DFT results

Within HSE06 on r2SCAN geometries, a Zn atom (bonded to 5 O; to 4 O without the defect; 2.54 Å from the defect) at interstitial H (charge +1; as a hydroxyl; nearest metals Ga at 2.4 Å, Zn at 2.5 Å, In at 2.9 Å, Zn at 3.0 Å and Ga at 3.3 Å) in amorphous InGaZnO4 (cooled at 3 K/ps) (remark: such values missed their lab check; a learned potential made the glass) is found to have an electric quadrupole interaction constant C_Q(⁶⁷Zn) of -20.1 MHz.